Task: estimate the vdW-DF-cx result for Ba2HfOS3 (Immm) (under biaxial strain of -1% in the (001) plane).
Answer: energy relative to the unstrained cell 3.233 meV/atom and mean in-plane stress, positive in tension -2.234 GPa